Computed values

r²SCAN predicts that Mg<sub>2</sub>AgAl<sub>3</sub> (space group P6<sub>3</sub>/mmc, No. 194) has an elastic constant C<sub>11</sub> of 122 GPa, an elastic constant C<sub>12</sub> of 58.0 GPa, an elastic constant C<sub>13</sub> of 42.6 GPa, an elastic constant C<sub>33</sub> of 146 GPa and an elastic constant C<sub>44</sub> of 27.9 GPa. r²SCAN gives Ho<sub>2</sub>Al (space group Pnma, No. 62) an average Bader charge of Ho of 1.01 e and an average Bader charge of Al of -2.02 e. r2SCAN+rVV10 predicts that LiHgBi (space group F-43m) has a mean atomic volume of 25.9 Å^3/atom. r2SCAN+rVV10 shifted to the HSE06 gap predicts that Ba<sub>2</sub>Ca<sub>2</sub>P<sub>2</sub>Se (space group I4/mmm, No. 139) has an ordinary-ray index of refraction at a wavelength of 589 nm of 3.54 and a refractive index n<sub>c</sub> at 589 nm of 3.11. r²SCAN predicts that Ca2Ni4Ga3Ge (space group P-4m2) has an average Bader charge of Ca of 1.40 e, an average Bader charge of Ni of -0.57 e, an average Bader charge of Ga of -0.08 e and an average Bader charge of Ge of -0.30 e. r²SCAN predicts that CsCl-type LuPd has a C<sub>abs</sub>/V of a small sphere in water (400–700 nm) of 39 μm²/μm³ and a C<sub>abs</sub>/V of a small sphere in water (700–1350 nm) of 4.8 μm²/μm³. r²SCAN gives ScPd<sub>2</sub>Au<sub>8</sub> (space group C2/m, No. 12) a C<sub>abs</sub>/V of a small sphere in water (400–700 nm) of 18 μm²/μm³ and a C<sub>abs</sub>/V of a small sphere in water (700–1350 nm) of 5.1 μm²/μm³. r²SCAN gives ThMg<sub>3</sub>Rh<sub>4</sub> (space group R-3m, No. 166) an average Bader volume of Th of 19.5 Å³, an average Bader volume of Mg of 5.5 Å³ and an average Bader volume of Rh of 24.5 Å³. r²SCAN gives CaAg<sub>2</sub>Ge (space group P4/nmm, No. 129) a per-atom electron population of the occupied Ag(4d) states of 9.8, a normalized first moment of the occupied Ag 4d projected density of states about E<sub>F</sub> of -4.49 eV, a per-atom electron population of the occupied Ge(4s) states of 1.7, a normalized first moment of the occupied Ge 4s projected density of states about E<sub>F</sub> of -7.91 eV, a per-atom electron population of the occupied Ge(4p) states of 3.9 and a normalized first moment of the occupied Ge 4p projected density of states about E<sub>F</sub> of -1.62 eV. r2SCAN+rVV10 gives K<sub>3</sub>Tm<sub>3</sub>NpS<sub>8</sub> (space group R-3m, No. 166) an in-plane electron effective mass m*<sub>ab</sub> of 2.9 m_0. r2SCAN+U gives Sr<sub>3</sub>Fe<sub>2</sub>OsO<sub>9</sub> (space group P-3m1, No. 164) a strontium 4d density of states at the Fermi energy per eV per strontium atom of 0.047, an iron 3d density of states at the Fermi energy per eV per iron atom of 0.028, an osmium 5d density of states at the Fermi energy per eV per osmium atom of 1.95 and an oxygen 2p density of states at the Fermi energy per eV per oxygen atom of 0.26. r2SCAN+rVV10 gives C<sub>14</sub>H<sub>11</sub>N<sub>3</sub>S (space group C2, No. 5) a DOS effective mass m<sub>d</sub>* of the conduction band of 4.0 m_0, an effective conduction band density of states (300 K) of 2e+20 cm⁻³, an energy separation between the two lowest conduction bands of 0.02 eV, a hole mass of 38 m_0, a density-of-states mass m<sub>d</sub>* for holes of 13 m_0 and a valence band effective density of states N<sub>v</sub> at 300 K of 1.2e+21 cm⁻³.